Within DFT-r2SCAN, a neutral Li interstitial in Si6C5Ge (P-4m2) (48-atom cell, from the pure elements) (remark: doubtful: it includes the strain energy of another functional's geometry) is found to have a formation energy of 0.36 eV. Neutral Cu_i in Na3TeH (Pm-3m) (40-atom supercell, referenced to the pure elements) was studied in MACE-MPA-0 (machine-learned potential), where its formation energy equals 1.75 eV. Neutral C_i in Sc2TeSe (P-6m2) (48-atom supercell, referenced to the pure elements) was studied in PET-OMAD-S (machine-learned potential), where its formation energy equals 1.93 eV. Neutral Sr_Mg in SrMg2Rh2 (P4/mbm) (30-atom supercell, referenced to the pure elements) was studied in DFT-r2SCAN, where its formation energy equals 1.28 eV. Within DFT-PBEsol, a neutral Se vacancy (site 2 of 3) in a sheet of In2Ga2Se3Te (32-atom cell, from the pure elements) is found to have a formation energy of 1.99 eV. Neutral Vac_K in Cs2K2HgAs2 (R-3m) (28-atom supercell, referenced to the pure elements) was studied in r2SCAN+D3(BJ)-ATM, where its formation energy equals 1.90 eV. Within DFT-r2SCAN, neutral Vac_N (site 1 of 3) in Hf3Zr3CN3 (Cm) (30-atom supercell, referenced to the pure elements) is found to have a formation energy of 3.87 eV. Within BEEF-vdW, neutral Au_Sc in Sc2AuAl3 (R-3m) (24-atom supercell, referenced to the pure elements) (remark: doubtful: it includes the strain energy of another functional's geometry) is found to have a formation energy of 1.02 eV. Neutral Rh_Te (site 1 of 3) in Rh3PtTe8 (C2/m) (36-atom supercell, referenced to the pure elements) was studied in DFT-HSE06 (remark: doubtful: it includes the strain energy of another functional's geometry), where its formation energy equals 2.64 eV. Within DFT-r2SCAN, neutral Vac_Te (site 3 of 3) in Pb6SnSe4Te3 (Cm) (42-atom supercell, referenced to the pure elements) is found to have a formation energy of 2.20 eV. Neutral Si_C in Sc3SiC (Pm-3m) (35-atom supercell, referenced to the pure elements) was studied in PET-OMAD-S (machine-learned potential), where its formation energy equals 3.94 eV. Within GAM, a neutral Nb vacancy in Ta3Nb2 (I4/mmm) (25-atom cell, Nb-rich) (remark: doubtful: it includes the strain energy of another functional's geometry) is found to have a formation energy of 4.75 eV. Within PET-MAD-S 1.6+D3(BJ) (machine-learned potential), neutral Te_Se (site 2 of 3) in Zn5SSe3Te (Cm) (30-atom supercell, referenced to the pure elements) is found to have a formation energy of 0.75 eV. Within DFT-r2SCAN, a neutral Y-on-Sb antisite in YPb2SbO6 (C2/m) (40-atom cell, from the pure elements) is found to have a formation energy of -1.28 eV. Within DFT-r2SCAN, neutral Vac_Ag (site 1 of 2) in NaAg2SbBr6 (R3) (30-atom supercell, referenced to the pure elements) is found to have a formation energy of 1.09 eV. Within DFT-PBEsol, a neutral S vacancy in Zr3N2S (P63/mmc) (48-atom cell, from the pure elements) is found to have a formation energy of 4.00 eV. Within DFT-PBEsol, neutral Vac_Ge (site 6 of 6) in Ge6STe5 (P1) (24-atom supercell, referenced to the pure elements) is found to have a formation energy of 0.47 eV. A neutral O vacancy (site 2 of 3) in SrCaAl4O8 (Imm2) (42-atom cell, from the pure elements) was studied in DFT-r2SCAN, where its formation energy equals 6.37 eV. Within DFT-PBEsol, neutral Vac_B in hP16-tungsten triboride (B-rich environment, 48 atoms per supercell) is found to have a formation energy of 2.40 eV. Within DFT-r2SCAN, neutral Vac_La in La3CoAl3Sn2 (P31m) (27-atom supercell, referenced to the pure elements) is found to have a formation energy of 3.42 eV. Within N12, a neutral S interstitial in HgZn5S6 (P3m1) (48-atom cell, from the pure elements) (remark: doubtful: it includes the strain energy of another functional's geometry) is found to have a formation energy of 2.00 eV. Neutral Vac_C in Ti2RhC (R-3m) (28-atom supercell, referenced to the pure elements) was studied in DFT-r2SCAN, where its formation energy equals 2.52 eV. Within DFT-r2SCAN, neutral Vac_Nb in TiNbCo6 (Fm-3m) (32-atom supercell, referenced to the pure elements) (remark: doubtful: the cells may be in different spin or electronic states, so their differences needn't come from the stated change) is found to have a formation energy of 0.51 eV. Neutral H_i in VIr6Rh (P4/mmm) (32-atom supercell, referenced to the pure elements) was studied in PET-OMAD-S (machine-learned potential), where its formation energy equals 0.52 eV.